Calculated properties

## H2 on the wurtzite ZnO(10-10) facet, hydroxylated with 3.0 terminal and 3.0 bridging OH per nm² and carrying 3.0 H2O per nm², not dissociated, surface concentration 0.75E14 cm-2
r²SCAN+rVV10 results
smallest interatomic distance between non-bonded adsorbate H and surface Zn atoms: 3.12 Å
largest change in H-H bond length on adsorption: 0.005 Å

## H_i in a-InGaZnO4 (quench rate 270 K/ps), site average
DD-PBE0 results
remark: a learned potential made the glass; not checked against measurements; only 14 of 32 sites gave a value; in r2SCAN it would probably ionise first at some sites; a larger cell would probably lower r2SCAN's barrier at some sites
E_a,min of the single hop from H on metal to hydroxyl, q = -1: 1.14 eV

## polar orthorhombic ZrO2 with Ti substituting for 6.25% of the cations, (001) epitaxial film, +1% biaxial strain, alloy modeled by one Zr30Ti2O64 SQS
r²SCAN+rVV10 results
remark: not checked against measurements
calculated electronic band gap (counting any defect levels): 3.44 eV

## the gas-phase dissociation Hf(NHMe)(OMe)3⁻ → Hf(OMe)3⁻ + NHMe
ωB97M-V//ωB97X-D3(BJ) results
remark: not checked against measurements; the ion is at best metastable
fragmentation energy at 0 K: 3.19 eV

## AlN(0001) with 75% F coverage relative to the top-layer Al sites, surface F atom (bonded to Al, and to Hf of the adsorbate; 0.2 Å below the adsorbate-free surface's top heavy atom; one of 2 alike) beside intact adsorbed HfCl4, θ = 1.00 nm⁻²
r²SCAN ΔSCF on r²SCAN+rVV10 geometries results
remark: its lab check passed, but had no case like this; the slab has an unscreened polarization field; the slab's own field lowers the top's lines by roughly 0.55 eV against the substrate's; a bond of the surface opens
E_B(F 1s) (adsorbate-free surface E_vac = 0, calibrated to one experimental line): 692.48 eV

## CHNHCHC(ads) → CCHNHC(ads) + H(ads) on the Ni(111) surface
r²SCAN+rVV10//rev-vdW-DF2 results
remark: not checked against measurements
reaction energy relative to isolated adsorbed species, without coadsorbate interactions: -0.31 eV

## silicon-I, Vac(Si)–Sb(Si) center, M_tot = 1 μ_B at q = 0, M_tot = 0 μ_B at q = -1, metastable state at q = 0
HSE06 results
remark: the spin is unsure; may be a broken-symmetry spin state; it has rearranged away from the named sites
E(0/-) - E_VBM: 0.74 eV
E_CBM - E(0/-): 0.40 eV

## aqueous Si–N hydrolysis of the Si(NH2)F2-NH2 cluster model of SiN_x with water as the attacking species, +3 explicit H2O, pure H2O, associative
ωB97M-V/SMD//B3LYP-D4 results
remark: this method missed its lab check; ωB97M-V's Si-N barriers are far below those from measured etch rates
gas-phase electronic contribution to the activation free energy at 25 °C: -15.0 kJ mol⁻¹
solvation contribution to the Gibbs free energy of activation (implicit solvent, 25 °C): -4.8 kJ mol⁻¹
contribution of the zero-point energy change to the free energy of activation at 25 °C: 13.6 kJ mol⁻¹
thermal correction to ΔH‡ at 25 °C (ZPE not included): -4.9 kJ mol⁻¹
entropy correction (-TΔS) to the Gibbs activation energy at 25 °C: 52.2 kJ mol⁻¹

## non-crystalline In–Ga–Zn oxide with [In]:[Ga]:[Zn] = 1:1:4, In atom (bonded to 6 O; 3.32 Å from the defect) at interstitial H (charge -1; as a hydroxyl; nearest metals Ga at 2.5 Å, In at 2.5 Å, In at 2.6 Å, In at 2.7 Å and Zn at 2.8 Å)
r2SCAN results
remark: not checked against measurements; a learned potential made the glass; it may ionize in a larger cell; metals trap two of the electrons, and in HSE06 such forms are almost never as stable as charge +1; includes a lasting rearrangement of the glass; without the cell's charged background, about 0.2 eV higher per unit of positive charge; with the core hole its sign may differ
initial-state In 1s core-level shift (CLS) from the mean In binding energy in the defect-free film: 0.07 eV
initial-state indium 1s core-electron binding energy minus that of the same atom without the defect: 0.05 eV

## cubic indium arsenide (F-43m, no. 216), substitutional Sb on the As sublattice at an anti-phase boundary on (110), with an in-plane translation away from the ideal structure, q = 0
r2SCAN results
remark: not checked against measurements; the reference site may not be converged
E_seg at the site nearest the fault plane, negative for binding: -0.199 eV

## Ge–O bond cleavage in Ge(OH)3-OGeH3 (a cluster model of GeO2) by F⁻ in aqueous solution, extra explicit waters: 3, etchant: 1 M, mechanism: associative, path: alternative to the lowest found
PBE0-D3(BJ)/SMD//B3LYP-D4 results
remark: this method missed its lab check
ΔG‡ at 25 °C (maximum rise in G from the reactants or any prior minimum): 71.7 kJ mol⁻¹

## monoclinic P21/c HfO2 doped with 6.25% Si on the cation sites, +2% biaxial strain relative to the polar phase's (001) plane, lowest-energy orientation for this phase, one Hf30Si2O64 SQS cell
r²SCAN+rVV10 results
density: 9.725 g/cc
effective polar-mode frequency: 345 cm^-1

## hexagonal titanium diboride (P6/mmm, no. 191), vacancy-mediated ruthenium diffusion, on the Ti sublattice, in a pair with one Ti vacancy
r2SCAN results
QTAIM (Bader) net atomic charge of Ru at the saddle point: 0.13 e
magnetic moment of Ru at the transition state: 0.0 μ_B
defect relaxation volume in the saddle-point configuration: 3.6 Å^3
closest Ru-B contact in the saddle-point configuration: 2.28 Å
closest Ru-Ti contact in the saddle-point configuration: 2.63 Å

## gaseous TaCl5(py), name: pentachloro(pyridine)tantalum
ωB97M-V//ωB97X-D3(BJ) results
remark: not checked against measurements
vertical ionization energy: 10.38 eV
ionization energy (adiabatic): 9.47 eV
E(neutral) − E(anion) with both at the neutral equilibrium geometry: 2.03 eV
electron affinity (adiabatic): 2.36 eV
anion vertical detachment energy: 2.61 eV

## P42/nmc-phase Hf0.5Zr0.5O2 whose cation sites are 3.12% Ba and whose O sites are 1.56% vacant, the vacancies compensating the dopant, -3% biaxial strain relative to the polar phase's (001) plane, lowest-energy orientation for this phase, one Zr16Hf15BaO63 SQS cell
HSE06 on r²SCAN+rVV10 geometries results
remark: not checked against measurements; the tetragonal cell is distorted, and is tetragonal only on average
calculated electronic band gap (counting any defect levels): 5.62 eV

## N_i in the W(110)-electrode/amorphous HfO2/W(110)-electrode stack with 6.2 nm⁻² of excess O, 1.3 angstrom from the electrode's outer atomic plane at interface no. 1, 8.8×10¹³ per square centimetre
PBEsol results
remark: one site in one model; includes a wider rearrangement of the stack; not checked against measurements
defect formation energy for electrons exchanged with the electrode Fermi level, with respect to N2 molecules: -1.99 eV

## the gas-phase ion-pair formation e⁻ + MoCl2Br2 → MoCl2Br⁺ + Br⁻ + e⁻
CCSD(T)//ωB97X-D3(BJ) results
remark: not checked against measurements; some of this molecule's thresholds have a large triples correction
reaction threshold energy from thermochemistry at 0 K: 8.36 eV

## H-passivated Si0.75Ge0.25(001)-2×1, except at the reaction site, pseudomorphic to Si with −1.0% in-plane strain, reaction Ge2H6(g) → GeH3* + GeH3* (dissociative adsorption; GeH3 goes to the Ge atom and GeH3 to the Si atom) at the two atoms of one dimer (bare Si and bare Ge), A = 2.36 nm² per surface cell
RPBE//r²SCAN+rVV10 results
remark: r2SCAN+rVV10 missed its lab check on barriers; one random arrangement of the alloy
activation energy from the adsorbed state: 0.62 eV
ΔE_TS with reactants at infinite separation as reference: 0.82 eV
max(E_j − E_i) over all states i and later states j of the reaction path: 0.82 eV

## amorphous In-Ga-Zn oxide (In:Ga:Zn = 5:1:6), Zn atom (neighbours O at 1.88, 1.90 and 1.92 Å; nearest metal Zn at 3.00 Å; 2.13 Å from the defect) at an O vacancy (charge +1; the missing O was bonded to 1 In, 1 Ga and 1 Zn; nearest metals Ga at 1.8 Å, Zn at 2.1 Å, In at 2.4 Å, Zn at 3.3 Å and Zn at 3.8 Å)
HSE06 on r²SCAN geometries results
remark: a learned potential made the glass; it may ionize in a larger cell; this form is never the stable one in HSE06
spin-up minus spin-down s-electron count in the atomic PAW sphere: 0.005 electrons
p component of the local spin magnetization in the PAW sphere: 0.011 electrons
d-orbital spin population in the atom's PAW sphere: 0.008 electrons

## clean Ru(0001), reaction Ru(tmm)(CO)3 → C7H5O3Ru* + H* (by C-H scission; Ru(tmm)(CO)3 = tricarbonyl(trimethylenemethane)ruthenium) at a full inhibitor layer of ethanethiol (bound by EtSH → C2H5S* + ½ H2; 6.3 per nm²), less one molecule per cell,, 1.57 nm² slab cell, gas phase at 10 Pa
transition-state theory on rev-vdW-DF2//r²SCAN+rVV10 results
remark: not checked against measurements; an unconfirmed saddle; the inhibitors move aside, over an unknown barrier; with estimated vibrations
Arrhenius activation energy at 250 °C, relative to the adsorbed state: 2.08 eV
log10 k_fwd (k_fwd in s⁻¹, adsorbed reactant) at 250 °C: -7.6
log10 k_r (reverse reaction, k_r in s⁻¹) at 250 °C: 2.1
log10 of the reactive sticking probability at 250 °C: -22.5

## hexagonal Ni1 Sc1 Sn1 (P-62m, no. 189), r2SCAN lattice parameters and atomic positions
PBEsol + Boltzmann transport with a constant mean free path results
remark: not checked against measurements
transverse ordinary magnetoresistance Δρ/ρ_0 (three-axis mean, B × mean free path = 100 T·nm): 1.5 %
transverse ordinary magnetoresistance Δρ/ρ_0 (three-axis mean, B × mean free path = 1000 T·nm): 53 %
ordinary (orbital) longitudinal magnetoresistance averaged over three axes at a field–mean-free-path product of 100 T nm: 0.61 %
ordinary (orbital) longitudinal magnetoresistance averaged over three axes at a field–mean-free-path product of 1000 T nm: 21 %

## the reaction CH2CO* → CH2* + CO* on Rh(111)
harmonic transition-state theory on r²SCAN+rVV10//rev-vdW-DF2 results
remark: the same calculation in rev-vdW-DF2 missed its lab check on barriers; the slab's lower magnetic state isn't used
log10 of the forward rate constant in s⁻¹ at 200 °C: 8.8
log10 of the forward rate constant in s⁻¹ at 300 °C: 9.7
log10 of the forward rate constant in s⁻¹ at 400 °C: 10.4
log10 of the backward rate constant in site⁻¹ s⁻¹ at 300 °C and unit coverages: 0.8
log10 of the reaction probability per incident gas molecule at 300 °C: 0.0

## gas-phase reaction Zr(OEt)4 + HF → ZrF(OEt)3 + EtOH
ωB97M(2)//PBE0-D3(BJ) results
remark: not checked against measurements; the reactants first form a complex; the barrier from the reactants' complex may be much higher
one-step activation enthalpy at 298 K relative to the separated reactants: -40.1 kJ mol⁻¹

## 4H-silicon carbide, point defect Sc(C), polytype 4H, h site, charge q = +1, relaxed off-site into a configuration resembling Sc_i–V_C, free-carrier scattering omitted, directional average
HSE06 (partly with r²SCAN force constants) + T-matrix and Boltzmann transport results
remark: the same calculation in r2SCAN missed its lab check on dopants that give free carriers; the defect's scattering is probably a little low; from a small supercell, whose images affect the defect strongly
phonon thermal conductivity at 300 K and a defect density of 1 × 10¹⁷ cm⁻³: 470 W m⁻¹ K⁻¹
lattice thermal conductivity (LTC) with 1 × 10^18 defects/cm^3 at T = 300 K: 454 W m⁻¹ K⁻¹
300 K lattice thermal conductivity at a defect density of 1E19 cm-3: 358 W m⁻¹ K⁻¹
phononic thermal conductivity at 300 K with 1 × 10²⁰ defects per cubic centimeter: 186 W m⁻¹ K⁻¹

## CaF2 (Fm-3m), interstitial Na
DD-RSH-CAM results
Na–F nearest-neighbour bond length for charge +1: 2.28 Å
Na–F nearest-neighbour bond length for charge 0: 2.28 Å

## the gas-phase dissociative ionization e⁻ + AsCl2 → AsCl⁺ + Cl + 2 e⁻
CCSD(T)//ωB97X-D3(BJ) results
remark: not checked against measurements
reaction threshold energy from thermochemistry at 0 K: 12.02 eV

## amorphous InGaO_x (In/Ga = 3/1), O atom (neighbours Ga at 1.86 Å (which has 4 O), In at 2.07 Å (5 O), In at 2.08 Å (5 O); 3.33 Å from the defect) at an O vacancy holding one H (charge +1; as H on metal; the missing O was bonded to 3 In and 1 Ga; nearest metals In at 2.1 Å, In at 2.4 Å, In at 2.5 Å, Ga at 3.2 Å and Ga at 3.4 Å)
LAK on r²SCAN geometries results
remark: such values missed their lab check; a learned potential made the glass; includes a lasting rearrangement of the glass
oxygen-17 quadrupolar coupling C_Q: 3.39 MHz
asymmetry parameter η of the electric field gradient tensor: 0.58

## amorphous WO3 with 4.1 OH per nm² (a model of tungsten's native oxide), bis(ethylcyclopentadienyl)ruthenium adsorbed on a full inhibitor layer of trimethoxy(propyl)silane (bound by Si(nPr)(OMe)3 + H* → SiC5H13O2* + CH4O; 2.0 per nm²), less one molecule per cell,, 1.46 nm² cell
optB88-vdW//r²SCAN+rVV10 results
remark: not checked against measurements; one patch of a glass that a learned potential made
energy of molecular adsorption, with negative values meaning bound: -1.40 eV

## H_i in a-In-Ga-Zn-O (In:Ga:Zn = 1:4:1), 174-atom model no. 6
r²SCAN + transition-state theory results
remark: a learned potential made the glass; the activation energy is too high, to judge by measurements
Arrhenius E_a of defect diffusivity D, charge +1, 100–400 °C: 1.46 eV
base-10 logarithm of the diffusivity prefactor D_0 in cm²/s in the +1 charge state, 100–400 °C: -0.7

## monoclinic (P21/c) HfO2 with uncompensated vacancies on 3.12% of the O sites, clamped to the polar phase's (111) plane at -2% biaxial strain, in its own lowest orientation, Hf32O62 cell
r2SCAN results
remark: not checked against measurements; the monoclinic phase is strongly distorted
orientationally averaged static dielectric constant, clamped cell: 20.7
clamped out-of-plane static permittivity, long axis ≈55° and twofold axis ≈55° from the film normal, normal within its acute angle: 19.3
one third of the trace of the optical dielectric tensor: 4.94
lowest principal static dielectric constant at constant strain: 15.0
intermediate principal static dielectric constant at constant strain: 20.3
highest principal static relative permittivity at constant strain: 26.9

## rhombohedral lanthanum aluminate, copper diffusing interstitially, path: the lowest for long-range travel, charge +2
PBEsol results
remark: rough, as the host's stress is far from linear; depends on the cell's size; not checked against measurements
activation volume for migration (positive when the barrier increases with pressure): 4.0 Å^3

## ZrBr (R-3m)
r2SCAN results
remark: without dispersion, so weakly bound layers or chains may lie too far apart
unit-cell parameter a referred to hexagonal axes: 3.534 Å
hexagonal lattice constant c: 28.980 Å